r²SCAN predicts that Ba6ZrO8 (space group Fm-3m) has a Poisson's ratio (Hill) of 0.278, a longitudinal wave velocity of the polycrystalline aggregate of 4.955 km/s, a speed of sound (shear waves, polycrystal) of 2.747 km/s and a θD from the mean sound velocity of 331.0 K.

LDA predicts that AsO₆Ru₂Sc (space group C2/m) (remark: doubtful: it includes the strain energy of another functional's geometry) has a formation energy per atom of -1.4 eV per atom.

r²SCAN gives Al₅Cu₃IrNi (space group P4mm) a density of electronic states g(E) within roughly 0.2 eV on either side of the Fermi level of 0.285 states/eV per atom, a G_VRH of 61.11 GPa, a Hill Young's modulus EH of 162.8 GPa, a c11 of 204.2 GPa, a c12 of 137.0 GPa and a c13 of 149.9 GPa.

r²SCAN predicts that Se₈SnTl₄ (space group R3m) (constrained to the In₄SnSe₈ lattice) has a computed electronic band gap of 0.0 eV.

HSE predicts that ScSn₄Ta₂ (space group I4/mmm) (remark: without LO-TO splitting) has a highest optical phonon frequency at Γ of 203 cm^-1.

r²SCAN predicts that AlGa₅P₂Sb₄ (space group C2) has a formation energy per atom of -0.3 eV per atom.

HSE predicts that O₂PbSn (space group Pmmn) (constrained to the BaSnO₂ lattice) has an absorption edge at α = 10 μm⁻¹ of 1.732 eV, an optical reflectivity at a wavelength of 589 nm of 18.49 %, a RI at 589 nm of 2.383, an imaginary part of the refractive index at 589 nm of 0.499, a RI at 193 nm of 1.679 and an imaginary part of the refractive index at 193 nm of 1.253.

PBEsol+SOC predicts that Hf3Ti3Ir2 (space group R32) (remark: doubtful: it includes the strain energy of another functional's geometry) has a formation energy per atom of -0.5 eV per atom.